Computed values

amorphous SiO2 with 4.1 OH per nm², MoO2Cl2 adsorbed on a full inhibitor layer of HCOOH (bound by HCOOH + OH* → CHO2* + H2O; 4.1 per nm²), less one molecule per cell,, 1.45 nm² cell; rev-vdW-DF2//r2SCAN+rVV10 (remark: not checked against measurements; one patch of a glass that a learned potential made; the slab has a lower form); molecular adsorption energy (negative if bound) -0.86 eV